Simulation summary

Within r2SCAN, KNbO3 (Amm2) (-1.5% biaxial strain in the (100) plane) (remark: doubtful: it includes the strain energy of another functional's geometry) is found to have an energy difference ΔE with respect to the unstrained lattice of 9.460 meV atom⁻¹.

HfKCsF₆ (P3m1) ((0001)-plane biaxial strain: -1.2%) was studied in PBEsol, where its energy difference ΔE with respect to the unstrained lattice equals 1.169 meV atom⁻¹ and its mean in-plane stress (negative in compression) equals -0.592 GPa.

Sn₂ZrHfPb₄O₁₂ (Amm2) ((100)-plane biaxial strain: -0.5%) was studied in r2SCAN (remark: doubtful: it includes the strain energy of another functional's geometry), where its energy difference ΔE with respect to the unstrained lattice equals 1.180 meV atom⁻¹.

Within PET-OMAD-S (machine-learned potential), PbSi₂Ge₃ (C222) ((010)-plane biaxial strain: +1.5%) is found to have an energy difference ΔE with respect to the unstrained lattice of 2.802 meV atom⁻¹ and a mean in-plane stress (negative in compression) of 1.192 GPa.

Within MACE-MPA-0+D3(BJ) (machine-learned potential), Mo2Se3Te (P3m1) (-1.5% biaxial strain in the (0001) plane) is found to have an energy difference ΔE with respect to the unstrained lattice of 4.964 meV atom⁻¹ and a mean in-plane stress (negative in compression) of -2.574 GPa.

Co2SSb2O (Pm) (-0.75% biaxial strain in the (010) plane) was studied in PBE, where its energy difference ΔE with respect to the unstrained lattice equals 1.181 meV atom⁻¹ and its mean in-plane stress (negative in compression) equals -1.552 GPa.

Within PBE, a sheet of PtSnSe₂S₂ (biaxially strained in plane by +4.5%) is found to have an energy difference ΔE with respect to the unstrained lattice of 43.36 meV atom⁻¹ and an average in-plane stress (tensile positive) of 3.517 N/m.

SnNiCu₂ (Amm2) (+2.25% strain along [100], no Poisson relaxation) was studied in PET-OMAD-S (machine-learned potential), where its energy difference ΔE with respect to the unstrained lattice equals 4.370 meV atom⁻¹ and its longitudinal stress in uniaxial tension (+) or compression (−) equals 4.492 GPa.

Within MACE-MPA-0 (machine-learned potential), Zr₃HfO₈ (C222) ((001)-plane biaxial strain: +2.25%) is found to have an energy difference ΔE with respect to the unstrained lattice of 7.971 meV atom⁻¹ and a mean in-plane stress (negative in compression) of 3.791 GPa.

TaP (I41md) (-2.4% uniaxial strain along [100]) was studied in r2SCAN, where its energy difference ΔE with respect to the unstrained lattice equals 8.033 meV atom⁻¹ and its longitudinal stress in uniaxial tension (+) or compression (−) equals -6.821 GPa.

CdKSb (P4/nmm) (+1.5% strain along [110], no Poisson relaxation) was studied in r2SCAN, where its energy difference ΔE with respect to the unstrained lattice equals 0.981 meV atom⁻¹ and its longitudinal stress in uniaxial tension (+) or compression (−) equals 0.602 GPa.

MgZnSe2 (P3m1) (+1.6% biaxial strain in the (0001) plane, other dimensions held) was studied in PBEsol, where its energy difference ΔE with respect to the unstrained lattice equals 3.917 meV atom⁻¹ and its mean in-plane stress (negative in compression) equals 1.882 GPa.

Within PET-MAD-S 1.6 (machine-learned potential), VTiN₂ (Pmm2) ((010)-plane biaxial strain: +1%) is found to have an energy difference ΔE with respect to the unstrained lattice of 3.677 meV atom⁻¹ and a mean in-plane stress (negative in compression) of 6.623 GPa.

A sheet of MoZrS₄ (biaxially strained in plane by +1%) was studied in PET-OMat-S (machine-learned potential), where its energy difference ΔE with respect to the unstrained lattice equals 2.628 meV atom⁻¹ and its average in-plane stress (tensile positive) equals 1.250 N/m.

Within MACE-MPA-0+D3(BJ) (machine-learned potential), V₄SrCs₂O₁₂ (P4/mmm) (-3% axial strain in the [001] direction) is found to have an energy difference ΔE with respect to the unstrained lattice of 3.722 meV atom⁻¹ and a longitudinal stress in uniaxial tension (+) or compression (−) of -2.061 GPa.

Within SCAN, PbS₂ (I4/mcm) ((100)-plane biaxial strain: -1%) is found to have an energy difference ΔE with respect to the unstrained lattice of 1.089 meV atom⁻¹ and a mean in-plane stress (negative in compression) of -0.738 GPa.

Ge₂SSe (Pmc2₁) ((001)-plane biaxial strain: +3%) was studied in LDA, where its energy difference ΔE with respect to the unstrained lattice equals 11.35 meV atom⁻¹ and its mean in-plane stress (negative in compression) equals 2.955 GPa.

CoIrSi₂ (P2₁) (+1% biaxial (001) strain at constant perpendicular cell length) was studied in MACE-MPA-0 (machine-learned potential), where its energy difference ΔE with respect to the unstrained lattice equals 4.251 meV atom⁻¹ and its mean in-plane stress (negative in compression) equals 5.421 GPa.

RbAu (Pm-3m) (-4.5% biaxial strain in the (001) plane) was studied in r2SCAN, where its energy difference ΔE with respect to the unstrained lattice equals 11.91 meV atom⁻¹ and its mean in-plane stress (negative in compression) equals -1.210 GPa.

WSSe (P-3m1) (+3% [1-100]/[11-20] shear strain) was studied in PBE+D3(BJ), where its energy difference ΔE with respect to the unstrained lattice equals 4.762 meV atom⁻¹ and its τ_shear equals 2.729 GPa.

Within rev-vdW-DF2, BN (P-6m2) (+1% biaxial strain in the (0001) plane) is found to have an energy difference ΔE with respect to the unstrained lattice of 5.695 meV atom⁻¹ and a mean in-plane stress (negative in compression) of 10.38 GPa.

A sheet of GeBi₂Se₂Te₂ (uniaxially strained in-plane by +2%, normal to a shortest lattice vector) was studied in PET-OMAD-S (machine-learned potential), where its energy difference ΔE with respect to the unstrained lattice equals 1.499 meV atom⁻¹ and its σ_2D (uniaxial, tensile positive) equals 1.101 N/m.

A sheet of GeSSe (biaxially strained in plane by -3%) was studied in MACE-MPA-0 (machine-learned potential), where its energy difference ΔE with respect to the unstrained lattice equals 22.39 meV atom⁻¹ and its average in-plane stress (tensile positive) equals -3.678 N/m.

Within SevenNet-l3i5 (machine-learned potential), Cu2FeSnSe4 (I-42m) (+0.5% biaxial strain in the (001) plane) is found to have an energy difference ΔE with respect to the unstrained lattice of 0.216 meV atom⁻¹ and a mean in-plane stress (negative in compression) of 0.290 GPa.